Calculated properties

With RPBE+D3, we obtain for LaGaTe₃ (No. 156) (remark: doubtful: the gap is so narrow that the bands may be crossed or inverted) a computed band gap of 0.1 eV. With r2SCAN+rVV10, we obtain for PbSn₃O₈(010) surface (No. 65) (10.4 Å film) an electron affinity of 6.8 eV. With WC, we obtain for GaN(101̄0) surface (5.5 Å film) a surface energy of 1.7 J/m2. Calculations on neutral H in an interstitial position (Hᵢ) in HfZrCN (No. 160) (28-atom cell) with PBEsol yield a density of states within about 0.4 eV of the Fermi level of 0.224 states/eV per atom. With MACE-MPA-0 (machine-learned potential), we obtain for CuBiOTe (No. 129) a volume of 20 Å³/atom. With PBE, we obtain for HfCoSi(110) surface (No. 216) (8.2 Å film) a net moment of 0.0 μB/atom. Calculations on Ca₆Ge₂SO (No. 225) with PBE yield a shear modulus (Hill average) of 33.45 GPa, a Young's modulus (Hill average) of 81.13 GPa, a highest zone-centre vibration of the computed cell of 352.7 cm⁻¹, a Poisson's ratio (Hill average) of 0.213, a longitudinal speed of sound in a polycrystal of 5.617 km/s and a transverse speed of sound in a polycrystal of 3.393 km/s. Calculations on a neutral vacant Li site (VLi) in RbLi₆BiO₆ (No. 166) (28-atom cell, from the pure elements) with PBE yield a defect formation energy of 4.2 eV.